Calculated properties

Formula & Case & Theory & Remark & Lowest-energy charge state with the Fermi level at the GaN valence band edge [e] & Stable charge state for the Fermi level at the GaN conduction band minimum [e] \\
\hline
vacant O site near the interface of SiO2 on both polar faces of GaN & SiO2/GaN interface #2 (N-polar, (000-1)), 2.7 Å on the amorphous SiO2 side, bonded to 2 Si & HISS & one site in one model; shallow levels aren't counted & 2 & 0.00 \\